DFT results

## AlTi8C4 (I4/m, #87), point defect V_{Ti}⁰ (site 2 of 2), 26 atoms per supercell, pure elements as reference
DFT-PBEsol results
E_form: 5.03 eV

## ScNi2Zn (P4/mmm), (110) surface, 6.6 Å film
DFT (LDA) results
electron work function: 4.26 eV

## Ag2HgSnTe4 (I-42m), neutral Te-on-Ag antisite, 32-atom cell
optB86b-vdW results
calculated HOMO-LUMO gap: 0.000 eV

## AuAgCaGeS2Se2 (C2, #5)
DFT (r2SCAN) results
electron effective mass: 0.32 m₀

## NiRhY4 (C2/c, #15)
SOGGA results
remark: doubtful: it includes the strain energy of another functional's geometry
ΔH_f: -0.36 eV/atom

## Zn3PtBa(010) surface (Cmc2_1, #36), 6.0-Å-thick slab
DFT-PBEsol results
surface formation energy: 0.64 J m⁻²

## Bi2Sc4O(100) surface (I4/mmm, #139), 10.7-Å-thick slab
MACE-MPA-0 (machine-learned potential) results
surface formation energy: 0.79 J m⁻²

## kotulskite (PdTe) (P63/mmc), (11-20) surface, 10.4 Å film
vdW-DF3-opt1 results
electron work function: 4.88 eV